First-principles data

Compound & Symmetry & System & Functional & Electronic DOS in a window of about ±0.2 eV centered on the Fermi energy [states/eV per atom] & Degree of spin polarisation around E$_{F}$ [%] & Maximum site-projected spin moment [μB] \\
\hline
tetragonal Ni$_{5}$Fe$_{3}$ & #123 & at 3 GPa & DFT (r2SCAN) & 0.602 & -57.29 & 2.905 \\